Computed values

Within ωB97X-D3(BJ), the saddle point for the gas-phase RuCl₂(CO)₃ + HCOOH → Ru(HCOO)Cl(CO)₃ + HCl protonolysis reaction (singlet pathway) is found to have an imag. freq. (abs. value) of 333 1/cm and a net charge of the first reactant fragment from Hirshfeld population analysis of 0.16 e.
the reaction Sc(Me-amd)Cp2* → ScCp2* + Me-amd* on Al/Sc-terminated Al3Sc(111) precovered with 10.3 Sc per nm² (2.03 nm² cell, Me-amd: N,N'-dimethylacetamidinate) was studied in harmonic transition-state theory on optB88-vdW//rev-vdW-DF2 (remark: the same calculation in rev-vdW-DF2 missed its lab check on clean surfaces' barriers; the program warned about an electronic state; an adsorbate's ring lies on the surface, and has nearly left its metal; an adsorbed state may be short-lived; it may split as it lands; the barrier may be far too high, as the path may not begin at the reactant's lowest pose; may be too fast, as any rise to the separated fragments isn't counted), where its lg(k$_{fwd}$/s⁻¹) at 200 °C equals 1.9, its lg(k$_{fwd}$/s⁻¹) at 300 °C equals 3.9 and its lg(k$_{fwd}$/s⁻¹) at 400 °C equals 5.3.
Within ωB97X-D3(BJ), gaseous CoFCl(tmeda) (name: chlorofluoro(tetramethylethylenediamine)cobalt) is found to have a Hirshfeld charge on Co of 0.30 e, a Hirshfeld charge on F of -0.39 e, a Hirshfeld charge on Cl of -0.38 e, a Hirshfeld charge on the tetramethylethylenediamine ligand of 0.48 e, a net Hirshfeld spin population at the Co site of 2.67 and a net Hirshfeld spin population at the F site of 0.10.
The etch step *Zr + *OH + HF(g) + NH3(g) → *Zr-F + H2O(g) + NH3(g) (HF turning OH into H2O, with NH3 as the proton's relay) on hydroxylated monoclinic ZrO$_{2}$($\bar{1}$11) at 2.3 terminal OH nm⁻², 2.3 bridging OH nm⁻² and 2.3 H$_{2}$O nm⁻² (1.33 nm² supercell) was studied in RPBE//r²SCAN+rVV10 (remark: not checked against measurements; the product is barely a minimum), where its relative energy of the adsorbed product state (separated reactants = 0) equals -1.13 eV.
Within r²SCAN on HSE06 geometries, the Al$_{\mathrm{Hf}}$–Sc$_{\mathrm{Hf}}$ pair in orthorhombic HfO$_{2}$ in Pca2$_{1}$ (charge -1, spin 1/2, about C1 symmetry, nucleus: Hf with 7 O at 2.06 to 2.33 Å, 3.61 Å from the atom with the most spin) (remark: this charge is never the stable one; the electron may be partly the host's own) is found to have an atomic spin population (Voronoi partitioning) of -0.001 electrons.
An O atom (bonded to 4 Ga; to 3 Ga without the defect; 3.33 Å from the defect) at interstitial H (charge -1; as a hydroxyl; nearest metals Ga at 2.4 Å, Ga at 2.4 Å, Ga at 2.6 Å, Ga at 2.6 Å and Ga at 2.6 Å) in Ga$_{2}$O$_{3}$ in the amorphous state was studied in HSE06 on r²SCAN geometries (remark: such values missed their lab check; a learned potential made the glass; metals trap two of the electrons; includes a lasting rearrangement of the glass; the sign means little, as η is near 1), where its nuclear quadrupole coupling constant C_Q of ¹⁷O equals -2.28 MHz.
F on C's site next to Ge on Si's site in 4H-SiC in P63mc (4H polytype, charge 0, spin 1/2, on the hexagonal site of Si and the quasi-cubic site of C, about C1 symmetry, nucleus: F with 1 Si at 1.65 Å, part of the defect, 2.27 Å from the atom with the most spin) was studied in hybrid DFT (HSE06) (remark: in a test radical the isotropic part was over 25% off the all-electron value), where its principal value of A(¹⁹F) with the smallest magnitude equals 136 MHz, its principal value of A(¹⁹F) with the second-largest magnitude equals 137 MHz, its ¹⁹F hyperfine A-tensor eigenvalue with the largest absolute value equals 181 MHz and its core-polarization contribution to the isotropic ¹⁹F hyperfine constant equals -6.49 MHz.
Within PBE0-D3(BJ)//ωB97X-D3(BJ), gaseous RuH(hfac)(CO)2 (name: dicarbonyl(hexafluoroacetylacetonato)hydridoruthenium) (remark: not checked against measurements) is found to have a first vertical ionization energy of 9.30 eV, an adiabatic ionisation energy of 9.02 eV, a vertical electron affinity (VEA) of 1.53 eV, an adiabatic electron affinity EA_ad of 1.96 eV and an anion vertical electron detachment energy (VEDE) of 2.37 eV.
Within PBEsol on r²SCAN geometries, an Rh atom inserted into amorphous CaMgSi$_{2}$O$_{6}$ (q = -1, E$_{F}$ = E$_{g}$/2 above the VBM, average of the lowest-energy sites of all cells) (remark: not checked against measurements; a learned potential made the glass) is found to have a heat of solution relative to bulk Rh of 3.57 eV and an insertion energy relative to an isolated Rh atom of -3.11 eV.
Within RPBE + harmonic transition-state theory on rescaled r²SCAN geometries and vibrations, He migration by the interstitial mechanism in RuO2 in P42/mnm (in the fastest direction, along [001]) (remark: not checked against measurements; run without spin, though r2SCAN would give the crystal moments; rough, as the barrier is comparable to kT) is found to have a log₁₀[D(100 °C)/(m² s⁻¹)] of -7.5, a log₁₀[D(400 °C)/(m² s⁻¹)] of -7.2, a log₁₀[D(800 °C)/(m² s⁻¹)] of -7.1, a diffusion activation energy Q (from the slope of the Arrhenius plot at 400 °C) of 0.05 eV and a base-10 logarithm of the Arrhenius prefactor for diffusion in m²/s at 400 °C of -6.8.
An O atom (bonded to 1 Ga and 2 Zn; 3.86 Å from the defect) at an O vacancy (charge 0; the missing O was bonded to 3 Zn; nearest metals Zn at 1.6 Å, Zn at 1.7 Å, Zn at 2.1 Å, Zn at 3.0 Å and Zn at 3.0 Å) in amorphous In-Ga-Zn oxide (In:Ga:Zn = 1:1:4) was studied in LAK on r²SCAN geometries (remark: such values missed their lab check; a learned potential made the glass), where its nuclear quadrupole coupling constant C_Q of ¹⁷O equals 5.54 MHz.
A Zr atom (in C6H17N3Zr; bonded to 3 N and C, and to 2 O of the surface) of the adsorbed product of the step O-Zr(NMe2)3* + O → O-Zr(NMe2)2(NMeCH2)* + OH (earlier: Zr(NMe2)4 binds at O-H and loses NMe2 as HNMe2) on SiO$_{2}$(101) (α-cristobalite, single SiOH: 4.9 nm⁻²) (adsorbate coverage of 0.61 per nm²) was studied in r²SCAN on r²SCAN+rVV10 geometries (remark: the product may have lower forms), where its net Bader charge of the zirconium atom in the ground state equals 2.41 e, its Bader charge of Zr with the core hole (hole charge included) equals 2.31 e, its on-site spin magnetic moment μ$_{s}$ of Zr (ground state, no core hole) equals 0.08 Bohr magnetons, its Zr atomic spin moment (core-hole state) equals 0.23 Bohr magnetons and its extra electrons in the adsorbate's Bader volumes with the core hole relative to the ground state (overestimate of charge transfer) equals 0.21.
the gas-phase oxidative addition RhCp(CO) + H2S → RhHCp(SH)(CO) was studied in CCSD(T)//ωB97X-D3(BJ) (remark: the same calculation in ωB97M-V missed its lab check on activation energies; its basis overbinds saddles with such heavy atoms, so the barrier is probably too low), where its H(TS) − H(separated reactants) at 298 K on the singlet (S = 0) surface equals -104.7 kJ mol⁻¹.
IM3 of Si–O bond cleavage by F⁻(aq), SiF$_{3}$–OSiH$_{3}$ model cluster of SiO$_{2}$ (4 further explicit waters, etchant at 1 mol/L, associative path; at this point: adduct) was studied in ωB97M-V/SMD//B3LYP-D4, where its Si–O(leaving group) Wiberg bond index equals 0.49, its net atomic charge of the silicon centre from intrinsic atomic orbitals equals 1.95 e and its IAO partial charge of the leaving oxygen atom equals -0.98 e.
the surface reaction PF(ads) → F(ads) + P(ads) on Rh(100) was studied in optB88-vdW//rev-vdW-DF2 (remark: not checked against measurements), where its reaction energy with each species adsorbed separately equals 0.37 eV.
The Sr$_{\mathrm{Ga}}$ defect in GaN (charge 0, spin 1/2, about Cs symmetry, nucleus: Sr with 5 N at 2.31 to 3.05 Å, part of the defect, 2.32 Å from the atom with the most spin) was studied in hybrid DFT (HSE06), where its f-orbital spin population in the atom's PAW sphere equals 0.004 electrons.
Within DFT (r2SCAN), an O atom (bonded to 1 Ga and 2 Zn; 3.68 Å from the defect) at an O vacancy with one H 3.1 Å away (charge -1; as H on metal; the missing O was bonded to 2 Ga and 1 Zn; the metals nearest to the vacant site are In at 1.8 Å, Zn at 2.1 Å, Ga at 2.7 Å, In at 3.0 Å and Ga at 3.1 Å) in amorphous In-Ga-Zn oxide (In:Ga:Zn = 1:1:2) (remark: not checked against measurements; a learned potential made the glass; it may ionize in a larger cell; metals trap two of the electrons, and in HSE06 such forms are almost never as stable as charge +1; without the cell's charged background, about 0.2 eV higher per unit of positive charge; with the core hole its sign may differ) is found to have an initial-state O 1s core-level binding energy shift relative to the O average in the defect-free film of -0.16 eV and an O 1s binding energy shift without final-state effects, relative to the same atom in the absence of the defect of 0.42 eV.
The W$_{\mathrm{Hf}}$–H$_{\mathrm{i}}$ pair in ordered Hf$_{0.5}$Zr$_{0.5}$O$_{2}$ in Pc (net spin moment: 2 μB for charge -1, 1 μB for charge -2, metastable defect configuration for charge -1) was studied in HISS + one-dimensional multiphonon theory with HSE06 coupling (remark: such values missed their lab check badly, and real capture can be far faster), where its direct MPE electron capture cross section at 300 K (initial charge -1) equals 2.9e-16 cm².
Within r²SCAN+rVV10//rev-vdW-DF2, CHOH adsorbed on Ru(0001) precovered with 1.3 hfac per nm² (1.59 nm² cell, hfac: hexafluoroacetylacetonate) (remark: the same calculation in rev-vdW-DF2 missed its lab check on clean surfaces) is found to have a formation energy referenced to gas-phase CH$_{4}$, H$_{2}$O and H$_{2}$ of 1.05 eV.
Within a mean-field microkinetic model on rev-vdW-DF2 (worse than guessing on published processes), thermal ALD of Ti$_{5}$Si$_{3}$ on Si/Ti-terminated Ti$_{5}$Si$_{3}$(0001) using Ti(C$_{6}$H$_{6}$)$_{2}$ and then Si$_{2}$H$_{6}$ (doses: 10 Pa for 2 s then 100 Pa for 10 s, with 5 s purges) (remark: this model missed its lab check; growth from the precursor alone may be false; the model has no sink for the precursor's carbon, so any that stays limits growth; no growth of Ti5Si3, with solid SiC favoured; that may be false, as this functional puts deposition too far uphill) is found to have a net Si GPC at 300 °C of 0.00 atoms/nm², a net Ti GPC at 300 °C of 0.00 atoms/nm², a net Si GPC at 400 °C of 0.00 atoms/nm² and a net Ti GPC at 400 °C of 0.00 atoms/nm².
The Hf$_{\mathrm{Al}}$–V$_{\mathrm{Al}}$ pair in corundum (Al$_{2}$O$_{3}$) (charge 0, spin 1, about C1 symmetry, nucleus: O with 3 Al at 1.87 to 1.93 Å, 3.26 Å from the atom with the most spin) was studied in hybrid DFT (HSE06), where its isotropic ¹⁷O hyperfine constant A$_{iso}$ equals -25.1 MHz, its ¹⁷O anisotropic HFCC A$_{aniso}$ (A∥ = A$_{iso}$ + 2A_aniso) equals -61.4 MHz, its quadrupolar coupling constant χ of oxygen-17 equals -13.1 MHz, its asymmetry parameter η equals 0.22, its atomic spin population (Voronoi partitioning) equals 0.789 electrons and its local s-channel spin population (PAW-sphere projection) equals 0.012 electrons.
Within DFT (r2SCAN), Mo3Si in Pm-3n (Cr3Si-type structure, in tension along [110], other stresses relaxed) is found to have a minimum eigenvalue of the acoustic tensor at 12.5% tensile strain of 54.6 GPa and a minimum eigenvalue of the acoustic tensor at 17.5% tensile strain of 29.9 GPa.
zinc blende Al0.67Sc0.33N with C on 4.17% of the anion sites and O on 4.17% of the anion sites (0 GPa, Al$_{32}$Sc$_{16}$C$_{2}$N$_{44}$O$_{2}$ quasirandom supercell, single configuration) was studied in DFT-LDA (remark: not checked against measurements), where its cell parameter a equals 4.502 angstrom.
An O atom (bonded to 1 In and 2 Ga at 1.83 to 2.24 Å) in amorphous In-Ga-Zn oxide (In:Ga:Zn = 3:2:1) (defect-free, quenched sample 8) was studied in HSE06 on r²SCAN geometries (remark: such values missed their lab check; a learned potential made the glass), where its nuclear quadrupole coupling constant C_Q of ¹⁷O equals 5.01 MHz.
SiH$_{3}$N(CH$_{3}$)$_{2}$* → N(CH$_{3}$)$_{2}$* + SiH$_{3}$* on C54-TiSi$_{2}$(111) (Si-terminated) with 17.6 Ti/nm² preadsorbed (1.36 nm² surface supercell) was studied in r²SCAN+rVV10//rev-vdW-DF2 (remark: the same calculation in rev-vdW-DF2 missed its lab check on clean surfaces' barriers; the program warned about an electronic state; an adsorbed state may be short-lived; it may split as it lands), where its activation energy from the adsorbed reactant equals 0.20 eV.
Within rev-vdW-DF2, a H-WTe$_{2}$ monolayer on polar monolayer Ga$_{2}$S$_{3}$ with the α-In$_{2}$Se$_{3}$ structure (1×1 on 1×1 cells, the polar layer strained to fit, the polar layer's dipole towards H-WTe2, which lies on its fourfold side) (remark: not checked against measurements) is found to have an E$_{v}$ vs. top-surface vacuum level of -4.924 eV and a vacuum-aligned CBM (top-side vacuum reference) of -3.781 eV.
Within LAK on r²SCAN geometries, an In atom (bonded to 5 O; 3.83 Å from the defect) at an O vacancy holding one H (charge +1; as H on metal; the missing O was bonded to 4 In; nearest metals In at 2.0 Å, In at 2.3 Å, In at 2.5 Å, In at 2.9 Å and Zn at 3.4 Å) in amorphous In-Zn oxide (In:Zn = 5:1) (remark: such values missed their lab check, which had only other elements; a learned potential made the glass) is found to have a ¹¹⁵In NQCC (C_Q) of -277 MHz.
SiH$_{2}$I$_{2}$(ads) → SiH$_{2}$I(ads) + I(ads) on iPr-dad-precovered (0.6 nm⁻²) Co/Si-terminated CoSi(100) (1.56 nm² cell, iPr-dad: 1,4-diisopropyl-1,4-diazabutadiene) was studied in optB88-vdW//rev-vdW-DF2 (remark: the same calculation in rev-vdW-DF2 missed its lab check on clean surfaces' barriers), where its activation barrier for the back reaction starting from separately adsorbed products equals 0.75 eV and its apparent activation energy relative to the gas-phase reactant equals -2.40 eV.
Vanadium replacing Ti in hexagonal Ti$_{3}$SiC$_{2}$ in P6$_{3}$/mmc (energetically preferred site among the inequivalent ones) was studied in optB86b-vdW on r²SCAN geometries (remark: not checked against measurements), where its defect formation energy of dissolved V, chemical potentials fixed by bulk V and bulk Ti equals 0.64 eV.
a substrate-free film of 7 cation layers cut parallel to (0001) from a wurtzite-type GaN crystal (P63mc) (2×2 cell of 35 Å², terminated by 3 OH⁻ (positive face) and 3 H⁺ (negative face), with 1 Ga replaced by In in the surface cation layer at the positive face) was studied in PBEsol on r²SCAN+rVV10 geometries (remark: not checked against measurements), where its solution energy (taking up wurtzite InN and giving off wurtzite GaN) equals -0.751 eV per In.
Within ωB97M-V/SMD//B3LYP-D4, the aqueous cleavage of the Si-N bond of Si(NH2)F2-N(SiH3)2 (a cluster model of silicon nitride) by H3PO4 with H3O⁺ (3 further explicit waters, etchant at 1 mol/L, its parts already together, associative path) (remark: this method missed its lab check; probably overstates the barrier, as another protonated group would leave first; ωB97M-V's Si-N barriers are far below those from measured etch rates) is found to have a gas-phase electronic energy component of the Gibbs free energy of activation at 25 °C of 41.3 kJ mol⁻¹, a contribution of implicit solvation to the free energy of activation at 25 °C of -4.7 kJ mol⁻¹, a ZPE contribution to ΔG‡ at 25 °C of -2.1 kJ mol⁻¹, a thermal contribution to the activation enthalpy (excluding zero-point energy) at 25 °C of -0.1 kJ mol⁻¹ and an entropic contribution (−TΔS‡) to the Gibbs free energy of activation at 25 °C of -2.0 kJ mol⁻¹.
Within RPBE, cubic AlAs in F$\bar{4}$3m ((111) biaxial tension, equal in-plane strains, zero out-of-plane normal stress) is found to have an average biaxial true stress at 12% equibiaxial strain of 10.6 GPa, an average biaxial true stress at 14% equibiaxial strain of 11.2 GPa, an average biaxial true stress at 16% equibiaxial strain of 11.6 GPa, an average biaxial true stress at 18% equibiaxial strain of 11.8 GPa, an average biaxial true stress at 20% equibiaxial strain of 11.9 GPa and an average biaxial true stress at 22% equibiaxial strain of 11.9 GPa.